First-principles data

clean (101) surface of anatase TiO2, reaction Ti* + SiBr4(g) → [1 Si in Ti's place]* + TiBr4(g) at a top Ti atom (originally bonded to 5 O), surface unit cell of 1.55 nm² by ωB97M-V//r2SCAN+rVV10 (remark: not checked against measurements) -> reaction energy of the conversion -0.09 eV